[HSE] TiTaRu₆ in P4/mmm, neutral Ta vacancy defect, 32-atom cell: density of states within about 0.4 eV of the Fermi energy = 0.912 states/eV per atom
[GGA-PBEsol] Y₂Au₃Al₄Sn in C222, Hg at the Al position (site 1 of 3), 1 in 12 (remark: doubtful: it relaxed to a cell whose proportions differ from the given one's by over 8%): density of states within about 0.4 eV of the Fermi energy = 0.361 states/eV per atom
[HSE] Co12Al11CdSi6 in P31m: density of states within about 0.4 eV of the Fermi energy = 0.446 states/eV per atom
[HSE] Nb₃W₅ in Im3̄m, neutral C interstitial, 32-atom cell: density of states within about 0.4 eV of the Fermi energy = 0.385 states/eV per atom
[SCAN+rVV10] orthorhombic MnAl₆: density of states within about 0.4 eV of the Fermi energy = 0.301 states/eV per atom
[AM05] CaCrMnP₂ in I4̄m2: density of states within about 0.4 eV of the Fermi energy = 0.720 states/eV per atom, spin polarisation near the Fermi level = -2.30 %, highest spin moment of any atom = 1.501 μ_B
[SCAN+rVV10] Ti₂AlN in P6₃/mmc: density of states within about 0.4 eV of the Fermi energy = 0.419 states/eV per atom
[DFT-LDA] WAlO₄ in Cmmm, Sb at the W position, 1 in 4 (remark: doubtful: the average over energy may be far from the value at the Fermi level itself, and can even change the other way): density of states within about 0.4 eV of the Fermi energy = 0.250 states/eV per atom
[GGA-PBEsol] V4GaGe in P4/mmm: density of states within about 0.4 eV of the Fermi energy = 0.778 states/eV per atom
[vdW-DF3-opt1] YPtPdIn in P6₃mc, neutral Pd vacancy defect, 32-atom cell: density of states within about 0.4 eV of the Fermi energy = 0.551 states/eV per atom
[TM] TiPd in P4/mmm: density of states within about 0.4 eV of the Fermi energy = 1.173 states/eV per atom
[TASK] Y₂Pt₄NiGa₃ in C222: density of states within about 0.4 eV of the Fermi energy = 0.468 states/eV per atom
[r²SCAN] Ba2Au5Ag5 in Pmmm: density of states within about 0.4 eV of the Fermi energy = 0.383 states/eV per atom
[r²SCAN] Mg₇Sb in Fm3̄m, Mn at the Mg position (next to 12 Mg), 1 in 28: density of states within about 0.4 eV of the Fermi energy = 0.386 states/eV per atom, spin polarisation near the Fermi level = -7.55 %, total magnetic moment per cell = 3.905 μ_B, highest spin moment of any atom = 4.119 μ_B
[GGA-PBEsol] Pt₉NiSi₅ in I4̄m2: density of states within about 0.4 eV of the Fermi energy = 0.318 states/eV per atom
[GGA-PBEsol] InGa3As2Sb2 in Pmm2, neutral In interstitial, 32-atom cell: density of states within about 0.4 eV of the Fermi energy = 0.185 states/eV per atom